Computed values

| Formula | System | Method | Remark | Result |
|---|---|---|---|---|
| bare Cu(111) slab | reaction Ru(tmm)(CO)3 → Ru(CO)3* + tmm* (Ru(tmm)(CO)3 = tricarbonyl(trimethylenemethane)ruthenium) at a full inhibitor layer of 1,2,4-triazole (bound by triazole → C2H2N3* + ½ H2; 5.4 per nm²), lateral cell area 1.48 nm², under 10 Pa of gas | transition-state theory on rev-vdW-DF2//r2SCAN+rVV10 | not checked against measurements; a lower path may exist; from a constrained structure, not a true saddle; the final products' energy is unknown; the inhibitors move aside, over an unknown barrier; with estimated vibrations | log10 of the net rate per site in s⁻¹, ignoring competing reactions (150 °C) -22.8; log10 of the net rate per site in s⁻¹, ignoring competing reactions (250 °C) -18.5; log10 of the net rate per site in s⁻¹, ignoring competing reactions (350 °C) -15.6 |
| methylated amorphous SiO2 with 2.8 Si-CH3/nm² and 1.4 OH/nm² (model of SiOCH) | bis(1-dimethylamino-2-propoxo)nickel adsorbed on a full inhibitor layer of (dimethylamino)trimethylsilane (bound by SiMe3(NMe2) + H* → SiC3H9* + C2H7N; 0.7 per nm²), cell footprint 1.45 nm² | ωB97M-V//r2SCAN+rVV10 | not checked against measurements; one patch of a glass that a learned potential made; the slab may have a lower form | molecular adsorption energy (negative if bound) -1.01 eV |
| Si(100) (2×1) reconstructed surface with every dimer atom capped by one H | bis(acetylacetonato)dioxomolybdenum adsorbed, cell footprint 2.36 nm² | optB88-vdW//r2SCAN+rVV10 | not checked against measurements | molecular adsorption energy (negative if bound) -1.01 eV |
| amorphous HfO2 with 6.7 OH/nm² | reaction [C6H4N3]* + Hf(NMe2)4 → NMe2* + [C6H4N3]Hf(NMe2)3* (Hf(NMe2)4 = tetrakis(dimethylamido)hafnium) at a full inhibitor layer of benzotriazole (bound by benzotriazole + OH* → C6H4N3* + H2O; 4.2 per nm²), less one molecule per cell,, lateral cell area 1.19 nm², under 10 Pa of gas | transition-state theory on optB88-vdW//r2SCAN+rVV10 | not checked against measurements; from a constrained structure, not a true saddle; in the adsorbed product the ligand only bridges to the surface; one patch of a glass that a learned potential made; the product can fall back, so it assumes a further step that takes 1 s; the top is only an upper limit; the top may be a constrained point on the way into the layer; the top of the way in, as none of the reaction's own was located; with estimated vibrations | log10 of the net rate per site in s⁻¹, ignoring competing reactions (150 °C) -10.0; log10 of the net rate per site in s⁻¹, ignoring competing reactions (250 °C) -10.4; log10 of the net rate per site in s⁻¹, ignoring competing reactions (350 °C) -12.0 |
| amorphous MoO3 surface bearing 4.1 OH groups per square nanometer, a model of the native oxide on Mo metal | reaction Ru(EtCp)2 → C14H17Ru* + H* (by C-H scission; Ru(EtCp)2 = bis(ethylcyclopentadienyl)ruthenium) at a full inhibitor layer of pyridine (bound by pyridine → C5H4N* + H*; 2.0 per nm²), less one molecule per cell,, cell footprint 1.46 nm² | optB88-vdW//r2SCAN+rVV10 | not checked against measurements; one patch of a glass that a learned potential made | reaction energy (from the separated reactants to the adsorbed products) 0.43 eV |
| bare Mo(110) slab | MoO2Br2 adsorbed on a full inhibitor layer of butanethiol (bound by BuSH → C4H9S* + ½ H2; 5.9 per nm²), lateral cell area 1.54 nm², under 10 Pa of gas | transition-state theory on r2SCAN+rVV10 | not checked against measurements; it binds more strongly between the inhibitors; rates may be too high at low temperature; the adsorbed precursor is ionized, so this holds only at about one per cell; with estimated vibrations | log10 of the equilibrium fractional coverage by the intact molecule, ignoring reactions (400 °C) -7.8 |
| bare W(110) | reaction MoO2(acac)2 → C10H13MoO6* + H* (by C-H scission; MoO2(acac)2 = bis(acetylacetonato)dioxomolybdenum) at a full inhibitor layer of (dimethylamino)trimethylsilane (bound by SiMe3(NMe2) → SiC5H14N* + ½ H2; 2.0 per nm²), less one molecule per cell,, 1.48 nm² cell, gas at 10 Pa | transition-state theory on optB88-vdW//r2SCAN+rVV10 | not checked against measurements; with estimated vibrations | Arrhenius activation energy of the reaction from the adsorbed state (250 °C) 0.30 eV; log10 of the rate constant of the reaction from the adsorbed state in s⁻¹ (250 °C) 10.2; log10 of the reverse rate constant in s⁻¹ (250 °C) 5.8; log10 of the reaction probability per collision (250 °C) 0.0 |
| amorphous Al2O3 with 7.2 OH/nm² | reaction O-H* + MoF6 → O-MoF5* + HF at a full inhibitor layer of acetic acid (bound by AcOH + OH* → C2H3O2* + H2O; 5.4 per nm²), cell footprint 1.11 nm² | r2SCAN+rVV10 | not checked against measurements; from a constrained structure, not a true saddle; one patch of a glass that a learned potential made; the constraint may raise the top; the inhibitors move aside, over an unknown barrier; the reference layer relaxed to a lower form; the slab has a lower form; the true top may be higher | shift of the transition-state energy by the inhibitor (inhibited less uninhibited surface, each at its best site) 2.93 eV |